crystal	system	theory	remark	¹⁷O NMR quadrupolar coupling parameter C_Q [MHz]
low-density amorphous structure of InGaZnO₄ at 5.24 grams per cubic centimetre	O atom (bonded to 2 In and 1 Zn at 1.89 to 2.06 Å), non-defective cell, melt-quench realization 3	r2SCAN with semicore states	such values missed their lab check; a learned potential made the glass	3.99